Simulation summary

* antimony(III) azide (0001) in R-3: r²SCAN+rVV10 surface energy γ 0.12 J/m^2
* Mn2Ni4InGa in P4/mmm: r2SCAN E_hull (compound itself excluded from the hull) 23 meV atom⁻¹, total density of states (TDOS) at E_F 0.41 per eV per atom
* ReAs in P213: r2SCAN formation energy per atom 0.20 eV atom⁻¹
* Bi15AuO8F32 in P1: r²SCAN+rVV10 theoretical density 8.74 g/cc, cohesion energy 3.97 eV atom⁻¹
* W18O53(O2) in P-1: r2SCAN theoretical density 6.89 g/cc, E_hull (compound itself excluded from the hull) 31 meV atom⁻¹, cohesion energy 6.36 eV atom⁻¹
* Ba3Ir2O7 in I4/mmm: r2SCAN volume 14.4 Å³ per atom
* BaLa4Au4 (010) in Immm: r2SCAN surface energy γ 0.45 J/m^2
* LaCdAsSe in P3m1: r²SCAN+rVV10 theoretical density 5.82 g/cc, E_hull (compound itself excluded from the hull) 49 meV atom⁻¹, cohesion energy 4.15 eV atom⁻¹
* Y5Ge4Te in Pmmn: r2SCAN magnetic moment 0.00 μB/atom
* Mg5Pt6Tl in P4/mmm: PBEsol volume 15.9 Å³ per atom
* Co3RuAl4 in Im-3m: r²SCAN, from the Fermi surface average plasma frequency ω_p 4.64 eV
* Ag12Ir11SbS24 in P-3m1: r²SCANh computed energy gap 0.24 eV
* Ca(BF4)2 in P21/c: r2SCAN formation energy per atom -3.45 eV atom⁻¹
* Cu4Be (001) in P4/mmm: BEEF-vdW, on RPBE's structures BEEF-vdW adsorption energy of OH -0.05 eV, E_ads(Cl) from BEEF-vdW -1.10 eV, BEEF-vdW adsorption energy difference E_ads(Cl) − E_ads(OH) -1.05 eV
* Mg4MnRh6P6 in Im-3m: PBEsol volume 13.7 Å³ per atom
* Nb2PtTe4 in C2/m: r2SCAN theoretical density 8.81 g/cc, E_hull (compound itself excluded from the hull) 132 meV atom⁻¹, cohesion energy 4.38 eV atom⁻¹, total density of states (TDOS) at E_F 0.48 per eV per atom